DFT results

r²SCAN gives Sn2CuS4 [Fd-3m] an elastic tensor component C11 of 94.8 GPa, an elastic tensor component C12 of 64.2 GPa and an elastic tensor component C44 of 31.6 GPa.
r2SCAN+rVV10 predicts that C24H26N4O6S2 [P-1] has an elastic tensor component C44 of 7.6 GPa, an elastic tensor component C55 of 3.8 GPa, an elastic tensor component C66 of 12.6 GPa, an elastic tensor component C14 of -3.7 GPa, an elastic tensor component C15 of -3.2 GPa and an elastic tensor component C16 of 1.9 GPa.